CoIn31Sn16Se16 (P2) / r2SCAN+rVV10 / modulus of elasticity in shear 17 GPa / Young's modulus E 45 GPa